DFT results

Calculations on an ordered monolayer of the amine C6H7N (R-NH2 → RNH2*, R = phenyl) on bare hexagonal La2O3(0001) with r²SCAN+rVV10 on rev-vdW-DF2 geometries (remark: this kind of calculation missed its lab check) yield a surface coverage that minimizes the energy per molecule (out of 2.99, 3.74 and 4.99) of 2.99 molecules/nm².
With LC-ωPBE-D3(BJ)/SMD//B3LYP-D4, we obtain for the wet-etch step in which aqueous F⁻ breaks the Si-O bond of the SiO₂ cluster model SiF₃-OSi(OH)₃ (6 additional explicit water molecules, 1 M etchant, associative pathway, not the lowest path found) (remark: this method missed its lab check) a Gibbs free energy of activation ΔG‡ at 25 °C for the greatest climb from the reactants or any previously reached minimum of 33.0 kJ mol⁻¹.